First-principles data

Crystal; System; Method; Remark; Result
F at the Σ3 (112)[1-10] symmetric tilt grain boundary in fcc Cu; one solute atom per 0.63 nm²; r2SCAN; not checked against measurements; FS segregation energy with the solute in its most stable site on either fracture surface, substitutional site in bulk Cu as zero (negative = bound) -2.79 eV
Mn at the coincidence interface of Cu(111) with Ta-terminated WC-type TaN(0001); one solute atom per 0.66 nm², matched at 4:3 surface cells, rotated by 30°, TaN strained by -0.6% and -0.6%; r2SCAN; "not checked against measurements; an idealized interface, with no sites tried inside the TaN; the host has moments that may be an artifact; the conductor would break within itself first"; free-surface segregation energy in copper, solute on the Cu fracture surface, referenced to a bulk substitutional site (negative if bound) -0.13 eV
Fe segregant at the coincidence interface between Cu(111) and β-Si3N4(0001); 1 solute per 0.50 nm², 9:1 surface unit cell match, twist angle 0°, Si3N4 strain -0.3% and -0.3%; r2SCAN; "not checked against measurements; an idealized interface, with no sites tried inside the Si3N4; the conductor would break within itself first; the fracture surfaces are metastable"; free-surface segregation energy in copper, solute on the Cu fracture surface, referenced to a bulk substitutional site (negative if bound) -0.01 eV
Cl at the coincidence interface of Cu(111) with Ti(0001); one solute atom per 0.66 nm², matched at 4:3 surface cells, rotated by 30°, Ti strained by -0.6% and -0.6%; r2SCAN; "not checked against measurements; an idealized interface, with no sites tried inside the Ti; a lower, rearranged form isn't counted; the conductor would break within itself first"; E(solute on Ti fracture surface) − E(substitutional solute in bulk Cu) -5.42 eV
Pd solute at the Cu(111)∥bcc-Ta(110) CSL interface; 0.78 nm² of interface per solute atom, supercell with 14:10 surface cells, rotation angle 10.2°, in-plane strains in Ta of 3.1% and -2.7%; r2SCAN; "not checked against measurements; an idealized interface, with no sites tried inside the Ta; the conductor would break within itself first"; E(solute on Ta fracture surface) − E(substitutional solute in bulk Cu) -0.77 eV
Al at the Cu(111)/Ta2N(0001) coincidence interface (trigonal Ta2N, Ta-terminated); 1 solute per 0.72 nm², 13:9 surface unit cell match, twist angle 13.9°, Ta2N strain -1.2% and -1.2%; r2SCAN; "not checked against measurements; an idealized interface, with no sites tried inside the Ta2N; the conductor would break within itself first"; free-surface segregation energy in copper, solute on the Cu fracture surface, referenced to a bulk substitutional site (negative if bound) -0.16 eV
Ag at the coherent interface of Cu(111) with two sheets of h-BN; one solute atom per 0.66 nm², matched at 1:1 surface cells, rotated by 0°, BN strained by 0.7% and 0.7%; r2SCAN+rVV10; "not checked against measurements; an idealized interface, with no sites tried inside the BN; includes a transfer of charge that parted faces wouldn't have"; free-surface segregation energy, solute on the BN fracture surface, referenced to a substitutional site in bulk copper (negative if bound) 2.29 eV
Mn segregated to the coincidence interface between Cu(001) and TiN(001); 1 solute per 0.83 nm², 13:9 surface unit cell match, twist angle 33.7°, TiN strain 1.5% and 1.5%; r2SCAN; "not checked against measurements; an idealized interface, with no sites tried inside the TiN"; free-surface segregation energy in copper, solute on the Cu fracture surface, referenced to a bulk substitutional site (negative if bound) -0.19 eV
Co at the coincidence interface of Cu(111) with C-terminated 3C-SiC(-1-1-1); one solute atom per 0.72 nm², matched at 13:9 surface cells, rotated by 13.9°, SiC strained by -1.4% and -1.4%; r2SCAN; "not checked against measurements; an idealized interface, with no sites tried inside the SiC; may not be fully relaxed; includes a transfer of charge that parted faces wouldn't have"; free-surface segregation energy, solute on the SiC fracture surface, referenced to a substitutional site in bulk copper (negative if bound) -0.28 eV
Bi at the Cu(111)/α-Al2O3(0001) coincidence interface with O-terminated α-Al2O3; 1 solute per 0.72 nm², 13:4 surface unit cell match, twist angle 13.9°, Al2O3 strain -4.2% and -4.2%; r2SCAN; "not checked against measurements; an idealized interface, with no sites tried inside the Al2O3; the host has moments that may be an artifact; the fracture surfaces are metastable; the conductor would break within itself first; the bare oxygen-rich face may have a lower form"; free-surface segregation energy in copper, solute on the Cu fracture surface, referenced to a bulk substitutional site (negative if bound) -3.66 eV